pseudomorphic Ta on bare cubic TaN(100) by r²SCAN+rVV10 (remark: this method missed its lab check on wetting; depends on the slab's thickness, as the crystal is unstable; includes a change of the substrate itself; a soft, vacancy-free slab, unlike the real crystal) => ΔE per atom for adding monolayer 2 from unstrained bulk metal -0.19 eV